Compound & Space group & Method & Remark & Highest phonon wavenumber at q = 0 (without LO–TO splitting) [cm-1] \\
\hline
YNb2B6 & P6/mmm & DFT (PBEsol) & without LO-TO splitting & 848 \\